Simulation summary

When Fe₄Mn₂SiGe in P4/mmm (2 + 2 superlattice) is calculated with PBEsol, the density is 8.008 g/cm³, the mean distance to the nearest neighbour is 2.494 Å, the lattice constant a is 3.558 Å, the lattice constant c is 14.22 Å, the mean distance from Ge to its 12 nearest neighbours is 2.535 Å and the mean distance from Si to its 12 nearest neighbours is 2.495 Å.
We ran rev-vdW-DF2 on TlLiBr₂Cl₂ in P2₁/m (2 + 2 superlattice) and found that its bulk modulus is 18 GPa.
When CsKTlGaPb2 in Pmm2 (1 + 1 superlattice) is calculated with LDA (remark: doubtful: it includes the strain energy of another functional's geometry), the formation energy is -0.15 eV per atom.
When Nb2Co2Ga in P4/mbm is calculated with PBEsol, the density of states within about 0.4 eV of the Fermi level is 0.634 states/eV per atom.
When L12 Ni₃Mn in Pm3̄m is calculated with WC, the density of states within about 0.4 eV of the Fermi level is 1.124 states/eV per atom, the spin polarisation near the Fermi level is 17.15 % and the largest spin moment on one atom is 3.126 μB. Measurements on it find an ordered moment of 3.2 μB (for Mn, ordered alloy).
We ran r²SCAN on Ag₂AsPSe₂ in Pmn2₁ (2 + 2 superlattice) and found that its density is 5.507 g/cm³, its mean distance to the nearest neighbour is 2.366 Å, its lattice constant a is 3.810 Å, its lattice constant b is 24.95 Å, its lattice constant c is 6.084 Å and its mean distance from P to its 4 nearest neighbours is 2.344 Å.
We ran WC on Fe₂MnGe in P4/mmm and found that its formation energy is -0.13 eV per atom.
When Ag2Au2SnGeO4 in C2 (1 + 1 superlattice) is calculated with SevenNet-l3i5 (machine-learned potential), the elastic Debye temperature is 177.5 K.
When RhNiY₂ in Pmmn (2 + 2 superlattice) is calculated with HSE06, the formation energy is -0.65 eV per atom.
When Sn₂Mg₂Pb₂Te₃Se₃ in Pc (2 + 2 superlattice) is calculated with PBEsol, the mean distance from Te to its 6 nearest neighbours is 3.103 Å and the mean distance from Se to its 6 nearest neighbours is 2.980 Å.
When BaCa2Zn2Cd2 in R-3m is calculated with PBEsol, the volume is 28.7 Å³ per atom.
We ran LDA on Hf3Ti3Au2 in Pmma (2 + 2 superlattice) and found that its density of states within about 0.4 eV of the Fermi level is 0.960 states/eV per atom.